{"compound": "tantalum interstitial in amorphous SiO2", "system": "charge +2, mean over cells' lowest sites", "method": "r²SCAN", "remark": "this method missed its lab check; a learned potential made the glass", "nearest-neighbour distance from Ta [angstrom]": 1.83}
{"compound": "tantalum interstitial in amorphous Si3N4", "system": "charge +2, mean over cells' lowest sites", "method": "r²SCAN", "remark": "this method missed its lab check; a learned potential made the glass; the guest binds to a flaw of the glass in some cells", "nearest-neighbour distance from Ta [angstrom]": 2.00}